First-principles data

## hydroxylated α-cristobalite SiO2(101) (single silanols, 4.9 OH/nm²), Si atom (in C4H12NO3Si; bonded to O, N and C, and to O of the surface) of the adsorbed product of the step O-SiMe2(NMe2)* + O3 → O-SiMe(NMe2)(OOOMe)* (earlier: SiMe2(NMe2)2 binds at O-H and loses NMe2 as HNMe2), adsorbed at a surface density of 0.61 × 10¹⁴ per cm²
PBEsol ΔSCF on r2SCAN+rVV10 geometries results
remark: its lab check passed, but had no case like this; the product may have lower forms
E_B(Si 2p3/2) (adsorbate-free surface E_vac = 0, calibrated to one experimental line): 107.22 eV
Si 2p3/2 binding energy shift relative to the substrate peak: -1.18 eV

## adsorbate-free Mo (110) facet, N atom (in C2H6NSi; bonded to 2 C and Si) of reacted SiH3(NMe2) (split into C2H6NSi (on Mo) and 3 × H (on Mo)), adsorbed at a surface density of 0.89 × 10¹⁴ per cm²
RPBE ΔSCF on r2SCAN+rVV10 geometries results
remark: not checked against measurements; other products may be lower
core-level N 1s binding-energy shift (relative to N bonded to 2 C and Si in gaseous SiH3(NMe2), after adding the adsorbate-free surface's work function): -1.49 eV

## 3C-SiC (F-43m, cubic), Cu(C), charge state +2, 1 unpaired electron
DFT (r2SCAN) results
remark: rough, as its electronic state depends on the k-points
on-site force constant of Cu along the softest direction: 9.1 eV/Å²
intermediate principal on-site spring constant k_mid of copper: 11.2 eV/Å²
on-site spring constant k_max of copper in the direction of greatest stiffness: 18.5 eV/Å²

## reaction Zr(CH3NCH2)(N(CH3)2)2(Cp)* → Zr(N(CH3)2)2(Cp)* + CH3NCH2* on Al-terminated D023-ZrAl3(110)
r2SCAN+rVV10//rev-vdW-DF2 results
remark: the same calculation in rev-vdW-DF2 missed its lab check
activation energy from the adsorbed reactant: 0.66 eV

## reaction of gaseous SiH(N(CH3)2)3 with GeH4 to give SiH2(N(CH3)2)2 and GeH3N(CH3)2
PW6B95-D3(BJ)//ωB97X-D3(BJ) results
remark: not checked against measurements
enthalpy barrier at 298 K with respect to the free reactants on the singlet potential energy surface: 128.2 kJ mol⁻¹

## gaseous SF2Br, name: bromodifluorosulfur
binary-encounter-Bethe (BEB) theory on G0W0 levels//ωB97X-D3(BJ) results
remark: not checked against measurements
total electron ionization cross section at 12 eV: 0.0881 Å²
total electron ionization cross section at 15 eV: 0.879 Å²
total electron ionization cross section at 20 eV: 2.69 Å²
total electron ionization cross section at 30 eV: 5.59 Å²
total electron ionization cross section at 50 eV: 8.32 Å²
total electron ionization cross section at 70 eV: 9.16 Å²

## pristine monoclinic HfO2(001), Si atom (in H5Si2; bonded to 3 H and Si) of reacted Si2H6 (split into H5Si2 (on Hf and O) and H (on Hf)), adsorbed at a surface density of 0.95 × 10¹⁴ per cm²
PBEsol ΔSCF on r2SCAN+rVV10 geometries results
remark: not checked against measurements; the surface is metastable, as it has a lower form; other products may be lower
Si 2p3/2 BE shift (reference: Si attached to Si and 3 H in Si2H6 vapor): -0.58 eV

## aqueous Ga(OH)2(H2O)-PH2 + HF reaction (Ga–P cleavage, GaP cluster model), no explicit water beyond the model, etchant concentration 1 mol·L⁻¹, initial binding of the new group at the metal
PBE0-D3(BJ)/SMD//B3LYP-D4 results
remark: this method missed its lab check; in ωB97M-V/SMD it lies below a neighboring minimum, so is no barrier from that side; includes the metal's uptake of water; the metal may hold too few waters
Gibbs free energy of TS3 (Ga-P bond cleavage) relative to the separated reactants at 25 °C: -22.6 kJ mol⁻¹